DFT results

[r2SCAN] CuIr2O6 (P321, #150): bulk modulus = 250 GPa